DFT results

PBEsol gives CaPPd (space group P6₃/mmc) a resistivity at 300 K of 31.0 μΩ cm.

PET-OMAD-S (machine-learned potential) predicts that Ga₄InSb₅ (space group R3m) (at 1.5 gigapascals) has a lowest optical phonon at the zone centre (negative if imaginary) of 25.53 cm⁻¹.

HSE06 gives CaO₆Pb₂Pt (space group Cmmm) (ε_[100] = +1.5%, uniaxial) (remark: doubtful: the average over energy may be far from the value at the Fermi level itself, and can even change the other way) a density of states within about 0.2 eV of the Fermi level of 0.067 states/eV per atom.

r2SCAN gives Ba₃LaO₄ (space group C2/m) (remark: without LO-TO splitting) a highest zone-center phonon frequency of 362 cm⁻¹.

LDA predicts that As₃Co₄La₂Sb (space group Amm2) has a net magnetic moment of 0.32 μB per atom.

r²SCAN+D3(BJ) gives Te₂Ti (space group P6₃mc) (remark: without LO-TO splitting) a highest zone-center phonon frequency of 282 cm⁻¹.

r²SCAN+rVV10 gives CaPRh (space group I4₁md) a density of states within about 0.2 eV of the Fermi level of 0.432 states/eV per atom.

PBEsol predicts that LiCa2Mg3Au6 (space group Cmmm) (remark: doubtful: it relaxed to a cell whose proportions differ from the given one's by over 8%) has a formation energy of -0.61 eV per atom.

r2SCAN predicts that Al₅Ga (space group Cmmm) (at the lattice parameters of Al₅Si) has a mean distance to the nearest neighbour of 2.771 Å and a mean distance from the Ga site to its 12 nearest neighbours of 2.802 Å.

PBEsol+SOC predicts that Nb3Co2In3 (space group P-62m) has a density of states within about 0.2 eV of the Fermi level of 0.516 states/eV per atom, a largest spin moment on one atom of 0.853 μB and a largest orbital moment on one atom, in size of 0.046 μB.

HSE06 gives BaSr5SSe3Te2 (space group Cm) (-0.8% uniaxial strain along [100]) a volume of 33.2 Å³ per atom.

MACE-MPA-0 (machine-learned potential) gives GeNiTi (space group Pnma) (ε_[010] = +2%, uniaxial) a lowest optical phonon at the zone centre (negative if imaginary) of 81.84 cm⁻¹.

B3LYP+SOC predicts that CoSb2-type IrN₂ has a lowest optical phonon at the zone centre (negative if imaginary) of 174.8 cm⁻¹.

PBEsol gives CdPb₄Se₂Te₃ (space group R3m) a density of 8.203 g/cm³, a mean distance to the nearest neighbour of 3.070 Å, a lattice constant a of 4.401 Å, a lattice constant c of 53.65 Å and a mean distance from the Cd site to its 6 nearest neighbours of 3.016 Å.

PBEsol predicts that Bi₄Gd₄Pd₃Pt (space group P-43m) (remark: without LO-TO splitting) has a highest zone-center phonon frequency of 144 cm⁻¹.

r2SCAN gives Ca2BrCl7 (space group P1) a mean electronic relative permittivity of 3.640 and a long-wavelength refractive index (mean over directions) of 1.908.

LDA predicts that CSiTa₂ (space group P6₃/mmc) has a density of states within about 0.2 eV of the Fermi level of 0.321 states/eV per atom.

HSE06 predicts that BaSrBiBr (space group R-3m) has a theoretical smallest direct gap of 2.273 eV.

r2SCAN gives Br₆Cs₂Ti (space group Fm-3m) (remark: without LO-TO splitting) a highest zone-center phonon frequency of 250 cm⁻¹.

PBEsol+DMFT gives CInTi₂ MAX phase a largest lasting moment of a d shell in the paramagnet of 0.098 μB, a largest instantaneous moment of a d shell of 1.558 μB and a mass enhancement of the quasiparticles of 1.113.

PBEsol predicts that Zn2ScNO2 (space group Cmc21) has a bulk modulus of 127 GPa.

LDA gives Al4NSb3 (space group I-42m) (remark: without LO-TO splitting) a highest zone-center phonon frequency of 578 cm⁻¹.

PBEsol predicts that AgCuPt₂ (space group P4mm) has a resistivity times mean free path, ρλ (mean over directions) of 7.917 10⁻¹⁶ Ω m², a resistivity times mean free path, ρλ (in the basal plane) of 6.405 10⁻¹⁶ Ω m², a resistivity times mean free path, ρλ (along c) of 14.99 10⁻¹⁶ Ω m², a Poisson's ratio (Hill average) of 0.348, a longitudinal speed of sound in a polycrystal of 4.273 km/s and a transverse speed of sound in a polycrystal of 2.060 km/s.

SG4 predicts that BaGeZn (space group P4/nmm) has a density of states within about 0.4 eV of the Fermi level of 0.208 states/eV per atom and a highest zone-centre vibration of the computed cell of 181.4 cm⁻¹.